Computed values

formula; symmetry; case; theory; remark; result
wurtzite gallium nitride; -; Zn_{Ga}-Fe_{Ga} complex, charge 0, spin 2, about C1 symmetry, nucleus: Ga with 4 N at 1.94 to 1.97 Å, 3.2 Å from the atom with the most spin; HSE06; the isotropic part lacks core polarization; "isotropic hyperfine parameter a(⁶⁹Ga) 23.8 MHz; Ga-69 dipolar hyperfine constant A_dip (A∥ = A_iso + 2A_dip) 1.82 MHz"
IrAl; Pm-3m; vacancy-mediated migration of Si, on Al's site, paired with a vacancy of Al; r2SCAN; -; "QTAIM charge of Si in the ground-state configuration 1.23 e; Si magnetic moment in the lowest-energy configuration 0 μ_B; relaxation volume in the lowest-energy state -8.4 Å^3; d_min(Si-Ir) in the lowest-energy configuration 2.50 Å; d_min(Si-Al) in the lowest-energy configuration 3.01 Å"
rock-salt magnesium oxide; -; Sc_{Mg}-F_{O} complex, charge 0, spin 1, about Cs symmetry, nucleus: O with 6 Mg at 2.10 to 2.14 Å, 3.59 Å from the atom with the most spin, mean of 2 alike; PBEsol on HSE06 geometries; "the ground state is unsure; not a gapped ground state in this method"; "¹⁷O Fermi contact term -21.1 MHz; anisotropic ¹⁷O hyperfine coupling constant b (A∥ = a + 2b) -0.78 MHz; ¹⁷O quadrupole coupling constant 0.36 MHz; net spin within the atom's Voronoi cell 0.019 electrons"
niobium arsenide (NbAs); I41md; freestanding 2.95 nm thick membrane with (001) surface orientation, made, 20 atomic layers, unlike faces with the top one Nb-terminated, with 8.3 H atoms/nm² adsorbed in an ordered layer on the top face; r2SCAN; "this method missed its lab check on elements' work functions; magnetic here, unlike the bulk, perhaps spuriously; not relaxed again in its lowest spin state"; work function Φ averaged over both faces 5.20 eV
borosilicate glass (Si30B8O72 model, Si:B = 15:4); -; reaction B-O + H2 → B-H + H-O of one molecule with one B-O bond, at one 1.37 Å bond picked as typical, with the attacked B bonded to 3 O, and the leaving O to 1 B and 1 Si at an angle of 118° to the bond; PBE0-D3(BJ) on r²SCAN+rVV10 geometries; "the glass is a bond-switching model; the attacked bond doesn't fully break"; "calculated zone-center band gap of the transition-state supercell 8.06 eV; calculated product-state energy gap of the cell at the Gamma point 7.47 eV"
the reaction N2O* → N2* + O* on Rh(111) precovered with 2.5 Me-amd per nm²; -; 1.57 nm² cell, Me-amd: N,N'-dimethylacetamidinate; optB88-vdW//rev-vdW-DF2; "the same calculation in rev-vdW-DF2 missed its lab check on clean surfaces' barriers; the clean surface's cell may differ in width"; coverage-induced shift of the transition-state energy from its clean-surface value, both relative to the gas phase -0.49 eV
amorphous 1:4:1 indium-gallium-zinc oxide; -; "In atom (with a share of the trapped electrons; neighbours O at 2.03, 2.13 and 2.16 Å; nearest metal Ga at 2.59 Å; 4.21 Å from the defect) at interstitial H (charge -1; as a hydroxyl; nearest metals Ga at 2.5 Å, Zn at 2.5 Å, Ga at 2.5 Å, Ga at 2.5 Å and Ga at 2.7 Å)"; r2SCAN; "a learned potential made the glass; metals trap two of the electrons, and in HSE06 such forms are almost never as stable as charge +1; includes a lasting rearrangement of the glass"; change in s-orbital occupation in the atomic sphere relative to the same atom in the defect-free structure 0.15
bixbyite yttria; -; Fe_{Y}, charge -1, spin 2, on the Y site with 6 O at a mean 2.28 Å, about Ci symmetry, nucleus: Fe with 6 O at 2.22 to 2.31 Å, part of the defect and with the most spin; PBEsol on HSE06 geometries; "transition-metal guests' couplings missed their lab check; the orbital term is left out, and may be large"; "⁵⁷Fe Fermi contact coupling -19.3 MHz; anisotropic ⁵⁷Fe hyperfine coupling constant b (A∥ = a + 2b) -4.96 MHz"
Cu in place of an interfacial Al atom in the RuAl(110)/Ti(0001) coincidence cell; -; substituting on the most compressed Al site, one solute atom per 1.26 nm², matched at 10:18 surface cells, rotated by 5.3°, Ti strained by -2.2% and -4.2%; r2SCAN; "not checked against measurements; an idealized interface, with no sites tried inside the Ti; a lower structure may exist; a lower, rearranged form isn't counted"; ΔE_seg from a substitutional site in bulk RuAl (negative = attractive) -0.09 eV
α-quartz SiO2(10-10) with a vicinal silanol density of 7.6 nm⁻²; -; "etch step (*O)2SiF2 + HCl(g) → (*O)SiClF2 + *OH (HCl breaking the Si-O back bond; once the site has reacted with 1 HF), 1.31 nm² cell"; rev-vdW-DF2//r²SCAN+rVV10; not checked against measurements; "reactant adsorption energy (negative if bound) -0.40 eV; energy of reaction (infinitely separated reactants to product) 0.28 eV; net energy change from non-interacting reactants to product at the preferred site among those tested -0.06 eV"
reaction Sc(Me-amd)3* + H* → Sc(Me-amd)2* + HMe-amd* on Sc/Si-terminated ScSi(010) (axes c < a < b); -; HMe-amd: N,N'-dimethylacetamidine, Me-amd: N,N'-dimethylacetamidinate; optB88-vdW//rev-vdW-DF2; "the same calculation in rev-vdW-DF2 missed its lab check; the saddle is only one stage's, and another may be higher; DFT didn't follow the whole path"; ETS − EIS, with the reactants adsorbed separately as the initial state 1.64 eV
diniobium nitride (Nb2N); P-31m; Cl at a vacancy trap on the N sublattice, the lowest of the inequivalent N sites, Cl next to 6 Nb; r2SCAN; rough, from a coarse k-mesh; Ω_rel 11.6 Å^3
reaction Sc(Me-amd)Cp2* → ScCp2* + Me-amd* on Al/Sc-terminated Al3Sc(111) precovered with 6.9 CH3 per nm²; -; 2.03 nm² cell, Me-amd: N,N'-dimethylacetamidinate; harmonic transition-state theory on rev-vdW-DF2; "this method missed its lab check on clean surfaces' barriers; the layer rearranges into a higher form than its reference, and a lower one may exist; DFT didn't follow the whole path; may be too fast, as any rise to the separated fragments isn't counted"; "decadic logarithm of the forward rate coefficient in s⁻¹ at 200 °C -18.2; decadic logarithm of the forward rate coefficient in s⁻¹ at 300 °C -13.2; decadic logarithm of the forward rate coefficient in s⁻¹ at 400 °C -9.7; common logarithm of the reaction probability per surface collision from the gas phase at 300 °C, layer blocking not included -26.7"
O vacancy occupied by a single H atom in amorphous In-Hf-Zn-O (In:Hf:Zn = 3:1:2); -; -; HSE06; "a learned potential made the glass; not checked against measurements; leaves out levels buried in the valence band; some of its traps are shallow in r2SCAN, and may ionise in a larger cell"; standard deviation among sites of the filled Kohn-Sham defect level, charge state -1 0.42 eV
ZnF2(110) + 1 ZnF2 unit; -; ligand transfer F* + SiCl4 → Cl* + SiFCl3, which hands Cl to the added Zn atom (originally bonded to 5 F), 1.65 nm² cell; rev-vdW-DF2//r²SCAN+rVV10; "r2SCAN+rVV10 missed its lab check on barriers; a barrierless path may exist"; "Ea from the adsorbed state 0.11 eV; saddle-point energy relative to the separated reactants -0.48 eV; barrier for the reverse step, starting from the adsorbed products 0.81 eV"
amorphous In-Ga-Zn oxide (In:Ga:Zn = 3:2:1); -; O atom (of those within 4 Å) whose 1s level changes most at an O vacancy holding one H (charge +1); r²SCAN ΔSCF; "not checked against measurements; a learned potential made the glass; without the cell's charged background, about 0.2 eV higher per unit of positive charge; some sites include a lasting rearrangement of the glass"; "mean O 1s binding energy of 25 sites minus that of all O atoms in the defect-free film 0.46 eV; minimum ΔEB(O 1s) over 25 sites, referenced to the mean for O in the defect-free film -0.79 eV; O 1s core-level binding energy shift relative to the O average in the defect-free film (maximum over 25 sites) 1.57 eV; ΔEB(O 1s) relative to the O average in the defect-free film (mean of the 3 sites coordinated to 3 Ga) 0.90 eV; mean core-level binding-energy shift ΔEB of O 1s (4 sites bonded to 2 In and 2 Ga, zero at the O average of the defect-free film) 0.84 eV; mean core-level binding-energy shift ΔEB of O 1s (5 sites bonded to 3 In and 1 Ga, zero at the O average of the defect-free film) 0.30 eV"
bare (110)-oriented molybdenum surface; -; "C atom (bonded to 3 H and C; one of 4 alike) of intact adsorbed Zr(NEtMe)4, coverage 0.65 per nm²"; RPBE ΔSCF on r²SCAN+rVV10 geometries; "its lab check passed, but had no case like this; a charge-transfer final state, so the main line may lie higher"; C 1s binding energy (referenced to the Fermi level, calibrated to one measured line) 285.42 eV
cluster of 3 Nb atoms on the bare InP(110) surface; -; lowest form found, including any reaction with the surface; rev-vdW-DF2; "the same calculation in r2SCAN+rVV10 missed its lab check; an atom lies within the surface; it reacts with the surface, and a lower structure may well be missing; the program warned about an electronic state"; binding energy per atom relative to free atoms (positive = bound) 6.77 eV
bare (0001)-oriented cobalt surface; -; ordered monolayer of the thiol C6H5F9S (R-SH → RS* + ½ H2, R = 1H,1H,2H,2H-perfluorohexyl), 2.72 molecules per nm², 1 per cell; optB88-vdW on rev-vdW-DF2 geometries; not checked against measurements; average reaction energy per adsorbate (uncoated surface and gas as reference, negative = favourable) -2.22 eV
a free-standing (100) film of 6 cation layers cut from antipolar orthorhombic (Pbca) ZrO2; -; indexed on a 10.1 × 5.3 × 5.1 Å cell, with 2 × (O replaced by 2 F) on each face per 27 Å² cell; one-shot HSE06 on r²SCAN+rVV10 orbitals and geometries; "not checked against measurements; the bare film is only metastable"; "reaction energy relative to the bare film per O replaced by 2 F, consuming HF and releasing H2O (negative if favorable) -2.324 eV; ionization potential change ΔI compared with the bare slab (bulk valence band top to vacuum level, both faces averaged) 0.32 eV"
hafnium nitride (HfN); Fm-3m; vacancy-mediated migration of Sb, on N's site, paired with a vacancy of N; RPBE on r²SCAN geometries; the same calculation in r2SCAN missed its lab check; extrinsic diffusion activation energy (fixed vacancy concentration) 2.60 eV
germanium (Ge); Fd-3m; Cr dopant at an Ge lattice site, 1/2⟨110⟩{001} Lomer edge dislocation,, Burgers vector 1/2⟨110⟩, line along ⟨110⟩, glide plane (001), core structure: 5/7 ring, one defect per 16.1 Å of line; dielectric-dependent r²SCAN hybrid on r²SCAN geometries; "the same calculation in r2SCAN missed its lab check in Si; an electronic state is unsure; the crystal between the cell's cores is strongly sheared"; binding energy to the dislocation, positive if they attract, Fermi level 12% of the way up the gap, charge -2 at the core and 0 in the bulk 0.71 eV
AlBr3/D0_23-ZrAl3(110) (Al-terminated); -; -; r²SCAN+rVV10//rev-vdW-DF2; the same calculation in rev-vdW-DF2 missed its lab check on binding energies; "Gibbs adsorption energy within the harmonic approximation at 200 °C and 10 Pa -1.17 eV; Gibbs adsorption energy within the harmonic approximation at 300 °C and 10 Pa -0.92 eV; Gibbs adsorption energy within the harmonic approximation at 400 °C and 10 Pa -0.67 eV"
Pca2₁ HfO2 with 6.25% Al on cation sites and 3.12% H on anion sites; -; stress-free, one quasi-random Hf30Al2O62H2 cell; r²SCAN+rVV10; -; "volume/cation 32.67 Å^3; average polar anion displacement relative to the fluorite structure 0.260 Å"